Simulation summary

amorphous InGaZnO4, O atom (bonded to 1 In and 3 Zn at 1.91 to 2.13 Å), pristine, quenched model 1 by DFT (r2SCAN) (remark: such values missed their lab check; a learned potential made the glass) → nuclear quadrupole coupling constant C_Q of ¹⁷O -1.23 MHz, EFG asymmetry parameter η 0.11
non-crystalline SiO2 with 4.1 surface OH groups per square nanometer, reaction Ru(chd)(CO)3 → Ru(chd)(CO)2* + CO (Ru(chd)(CO)3 = tricarbonyl(1,3-cyclohexadiene)ruthenium) at a full inhibitor layer of bis(dimethylamino)dimethylsilane (bound by SiMe2(NMe2)2 + H* → SiC4H12N* + C2H7N; 2.1 per nm²), less one molecule per cell,, cell footprint 1.45 nm² by r2SCAN+rVV10 (remark: one patch of a glass that a learned potential made; the reference layer relaxed to a lower form; the slab has a lower form) → q_Bader of the reacting O atom at the transition state -1.67 e, q_Bader of the reacting Ru atom at the transition state 0.78 e, q_Bader of the reacting C atom at the transition state 1.19 e